LaFe2Zn2C [P4/mmm] / r2SCAN (remark: doubtful: the run may have ended in a false, metastable or unconverged electronic or spin state) / density of states within about 0.2 eV of the Fermi level 0.612 states/eV per atom / spin polarisation near the Fermi level -35.35 % / largest spin moment on one atom 2.467 μB
Fe$_3$CrV$_4$ [#123] / PBEsol / density of states within about 0.2 eV of the Fermi level 1.084 states/eV per atom / spin polarisation near the Fermi level 50.25 % / largest spin moment on one atom 0.874 μB
Al$_2$Au$_5$ [#139], at 2.5 GPa / LDA (remark: doubtful: it relaxed to a cell whose proportions differ from the given one's by over 8%) / density of states within about 0.2 eV of the Fermi level 0.259 states/eV per atom
Al$_6$Cu$_3$Ag [#156] / PBEsol / density of states within about 0.2 eV of the Fermi level 0.265 states/eV per atom